[r²SCAN] hafnium oxide in Pca2₁, orthorhombic, point defect Ta_Hf, net spin moment: 1 μB for charge -4, 0 μB for charge -5 (remark: an unsure charge correction; such values missed their lab check): relaxation energy (charge -4, from the geometry of charge -5) = 0.71 eV, Huang Rhys factor (charge -4, from the geometry of charge -5) = 22, effective phonon energy (charge -4, along the -4/-5 configuration coordinate) = 23 meV, relaxation energy (charge -5, from the geometry of charge -4) = 0.66 eV, Huang Rhys factor (charge -5, from the geometry of charge -4) = 19, effective phonon energy (charge -5, along the -4/-5 configuration coordinate) = 24 meV
[r²SCAN] alpha-quartz silica in P3₂21, trigonal, point defect Y_Si, net spin moment: 2 μB for charge +1, 1 μB for charge 0 (remark: it has rearranged away from the named sites; the same atoms are lower as another defect; from an extrapolated curve; such values missed their lab check): relaxation energy (charge +1, from the geometry of charge 0) = 0.80 eV, Huang Rhys factor (charge +1, from the geometry of charge 0) = 37
[DD-r2SCAN] beta-silicon nitride, point defect Cᵢ, net spin moment: 0 μB for charge +2, 1 μB for charge +1 (remark: such values missed their lab check): relaxation energy (charge +2, from the geometry of charge +1) = 1.01 eV, Huang Rhys factor (charge +2, from the geometry of charge +1) = 21, effective phonon energy (charge +2, along the +2/+1 configuration coordinate) = 41 meV, relaxation energy (charge +1, from the geometry of charge +2) = 1.68 eV, Huang Rhys factor (charge +1, from the geometry of charge +2) = 31, effective phonon energy (charge +1, along the +2/+1 configuration coordinate) = 50 meV
[HSE06] diamond cubic silicon in Fd3̄m, cubic, point defect Ni_Si, net spin moment: 0 μB for charge 0, 1 μB for charge -1 (remark: the spin is unsure; such values missed their lab check): relaxation energy (charge 0, from the geometry of charge -1) = 0.15 eV, Huang Rhys factor (charge 0, from the geometry of charge -1) = 8.5, effective phonon energy (charge 0, along the 0/-1 configuration coordinate) = 17 meV, relaxation energy (charge -1, from the geometry of charge 0) = 0.19 eV, Huang Rhys factor (charge -1, from the geometry of charge 0) = 13, effective phonon energy (charge -1, along the 0/-1 configuration coordinate) = 15 meV